Calculated properties

TiN(111) on Si(111) / HSE06 (remark: an idealized interface; the same calculation in r2SCAN failed its lab check) / n-type SBH 0.26 eV / p-type Schottky barrier height 0.89 eV
ScNi₂(110) (Fd3̄m) on a LaAlO₃(110) (Pm3̄m) substrate / r2SCAN+rVV10 (remark: this method failed a lab check: work of separation) / ideal work of separation 1.89 J/m^2
La₂Si₂O₇(011) (P2₁/c) on a Ge(110) (Fd3̄m) substrate / r2SCAN+rVV10 / ideal work of separation 0.61 J/m^2 / minimum distance across the interface d_min 1.91 angstrom / interface dipole Δ -0.93 eV
Au(111)/fluorite-structured BaF₂(111) interface / r2SCAN+rVV10 / interfacial distance 2.66 angstrom
YbHg(110) (Pm3̄m) on a La₂Zr₂O₇(110) (Fd3̄m) substrate / r2SCAN+rVV10 (remark: this method failed a lab check: work of separation) / ideal work of separation 1.03 J/m^2
In substituting for Si at the NiSi(100)/Si(111) interface, incorporated dose: 1.3x10^14 at/cm2 / r²SCAN (remark: the contact is strongly strained; an idealized interface; this method failed its lab check) / energy relative to the main interface site (Si site, third atomic layer of NiSi) 0.14 eV / dopant energy on the Si sublattice deep inside NiSi, relative to the primary interface site 0.80 eV
TiSi(001) (Pnma) contact to CdS(112̄0) (P6₃mc) / r2SCAN+rVV10 with HSE06 band edges (remark: this method failed a lab check: a barrier's change between two metals on one substrate) / ΦBn -0.02 eV / ΦBp 2.21 eV
CsO(011) (Immm) on a CaMg₂Sb₂(0001) (P3̄m1) substrate / r2SCAN+rVV10 / ideal work of separation 0.44 J/m^2 / minimum distance across the interface d_min 2.01 angstrom / interface dipole Δ -2.12 eV